Computed values

Calculations on SrCu2GeSb2 [P-3m1] (fixed SrCu2SnSb2 cell) with HSE yield an electronic density of states near the Fermi level (within about 0.2 eV) of 0.068 states/eV per atom, a polycrystalline shear modulus in the Voigt-Reuss-Hill approximation of 19.60 GPa, a Hill Young's modulus EH of 50.69 GPa, a second-order elastic constant C11 of 89.84 GPa, a second-order elastic constant C12 of 40.25 GPa and a second-order elastic constant C13 of 26.47 GPa.
Calculations on RaCr2Bi2 [I4/mmm] (external pressure of 1.5 GPa) with TM yield an electronic density of states near the Fermi level (within about 0.2 eV) of 0.564 states/eV per atom and a largest single-site spin moment (m_max) of 3.702 μB.
Calculations on WMn2 [Fd-3m] with MS2 yield an electronic density of states near the Fermi level (within about 0.2 eV) of 1.109 states/eV per atom.
Calculations on Ni3AgPb2Bi [Cm] (fixed Ni3AgSn2Bi cell) with optPBE-vdW yield an electronic density of states near the Fermi level (within about 0.2 eV) of 0.536 states/eV per atom.
With r²SCAN, we obtain for Ta2Co [I4/mcm] (uniaxial strain ∥ [001]: -1.6%) (remark: doubtful: the average over energy may be far from the value at the Fermi level itself, and can even change the other way) an electronic density of states near the Fermi level (within about 0.2 eV) of 0.809 states/eV per atom.
Calculations on SrCuO2 [Cmcm] with r²SCAN yield an electronic density of states near the Fermi level (within about 0.2 eV) of 0.361 states/eV per atom, a spin polarisation of the electronic states near the Fermi level of -68.53 % and a largest single-site spin moment (m_max) of 0.566 μB.
With HSE06+D3(BJ), we obtain for NbSn2Se2S4 [C2/m] (+1.5% biaxial strain in the (001) plane, other dimensions held) an electronic density of states near the Fermi level (within about 0.2 eV) of 0.168 states/eV per atom, a ΔE vs. the undeformed cell of 3.716 meV/atom and a mean in-plane stress (negative in compression) of 1.613 GPa.
Calculations on BaVMnP2 [I-4m2] with r²SCAN (remark: doubtful) yield an electronic density of states near the Fermi level (within about 0.2 eV) of 0.379 states/eV per atom, a spin polarisation of the electronic states near the Fermi level of -42.60 % and a largest single-site spin moment (m_max) of 3.110 μB.
Calculations on antiperovskite Co3CuN with LDA yield an electronic density of states near the Fermi level (within about 0.2 eV) of 1.550 states/eV per atom, a spin polarisation of the electronic states near the Fermi level of -46.45 % and a largest single-site spin moment (m_max) of 0.732 μB.
Calculations on Ag2Al3 [P-3m1] with GGA-PBEsol yield an electronic density of states near the Fermi level (within about 0.2 eV) of 0.316 states/eV per atom.
With HSE, we obtain for Ca2IrO4 [I4/mmm] (remark: doubtful: the cell isn't fully relaxed) an electronic density of states near the Fermi level (within about 0.2 eV) of 0.368 states/eV per atom, a second-order elastic constant C11 of 137.7 GPa, a second-order elastic constant C12 of 288.6 GPa, a second-order elastic constant C13 of 83.27 GPa, a second-order elastic constant C33 of 314.7 GPa and a second-order elastic constant C44 of 62.78 GPa.
With GGA-PBEsol, we obtain for Sc4CoPd2Zn [R-3m] an electronic density of states near the Fermi level (within about 0.2 eV) of 0.629 states/eV per atom, a polycrystalline shear modulus in the Voigt-Reuss-Hill approximation of 43.28 GPa, a Hill Young's modulus EH of 115.2 GPa, a second-order elastic constant C11 of 171.6 GPa, a second-order elastic constant C12 of 89.29 GPa and a second-order elastic constant C13 of 80.62 GPa.
With BEEF-vdW, we obtain for Co3Pd5 [P4/mmm] an electronic density of states near the Fermi level (within about 0.2 eV) of 1.127 states/eV per atom, a spin polarisation of the electronic states near the Fermi level of -75.27 % and a largest single-site spin moment (m_max) of 2.049 μB.
Calculations on CuMoFe2Pt4 [P4/mmm] with HSE yield an electronic density of states near the Fermi level (within about 0.2 eV) of 0.381 states/eV per atom, a spin polarisation of the electronic states near the Fermi level of -18.97 % and a largest single-site spin moment (m_max) of 3.540 μB.
With GGA-PBEsol, we obtain for MgSc4InC2 [P-6m2] an electronic density of states near the Fermi level (within about 0.2 eV) of 0.734 states/eV per atom.
Calculations on LaTiPt2Ge2 [P-3m1] (fixed LaTiNi2Ge2 cell) with r²SCAN yield an electronic density of states near the Fermi level (within about 0.2 eV) of 0.533 states/eV per atom.